Simulation summary

## Al4GaFe7 (P-3m1, #164)
DFT-r2SCAN results
average Bader volume of Fe: 14.7 Å³
average Bader volume of Ga: 13.9 Å³
average Bader volume of Al: 8.4 Å³

## scacchite (MnCl2) (R-3m, #166)
r2SCAN+U+rVV10 results
average Bader volume of Mn: 11.2 Å³
average Bader volume of Cl: 28.6 Å³